Simulation summary

At the SevenNet-l3i5+D3(BJ) (machine-learned potential) level, cubic SrHfO3 shows an energy difference ΔE with respect to the I4/mcm phase of 30.94 meV per atom.